## BaPb$_3$ [R-3m, No. 166], ε$_{biax}$ = -2.25% in the (0001) plane
PBE results
N(E) within ~0.4 eV of E$_F$: 0.495 states/eV per atom

## h-boron nitride [P6$_3$/mmc, No. 194], ε$_{biax}$ = -4.5% in the (0001) plane
PBE+rVV10L results
remark: doubtful
orientationally averaged effective hole mass (harmonic average): 0.866 m_0

## Cs3KV2F12 [P-4m2]
PBE+U results
volume: 20.6 Å3/atom

## gray selenium
r²SCAN+D3(BJ) results
orientationally averaged effective hole mass (harmonic average): 0.392 m_0
observed: hole mass = 1.4 m_e (trigonal, density-of-states)

## SnGeO4 [Cmmm]
rVV10 results
volume: 11.3 Å3/atom

## CoAl3 [Pm-3m], -2.4% uniaxial strain along [111]
EAM (force field) results
volume: 14.2 Å3/atom

## PbCd$_2$SeTe$_2$ [Cm, No. 8]
r2SCAN results
remark: doubtful
mean electronic dielectric constant ε$_∞$: 8.023
mean long-wavelength refractive index: 2.833

## Mn$_2$P$_2$S$_3$Se$_3$ [Cm, No. 8], ε$_{biax}$ = -0.5% in the (001) plane
PBE0 results
remark: doubtful: the step to a band edge, which was taken from another method's bands, may not hold here
computed min. direct gap: 3.190 eV

## MoCu [P-6m2, No. 187]
MACE-MPA-0 (machine-learned potential) results
volume: 14.1 Å3/atom

## ordered In$_{0.5}$Ga$_{2.5}$P$_2$ [R3m, No. 160]
RPBE results
formation energy per atom: -0.28 eV atom⁻¹

## Nb [Im-3m]
rSCAN results
N(E) within ~0.2 eV of E$_F$: 1.395 states/eV per atom
mean Fermi speed: 6.059 10⁵ m/s

## LaOF [F-43m]
PBEsol results
energy difference ΔE with respect to the P4/nmm phase: 52.42 meV/atom